Calculated properties

tetragonal Hg2SnGeP4 (space group I-4), fixed Hg2SnSiP4 cell / vdW-DF-C09 / computed VBM–CBM gap 0.00 eV
monoclinic NaZnSO4F (space group C2/c) / HSE06 / computed VBM–CBM gap 6.54 eV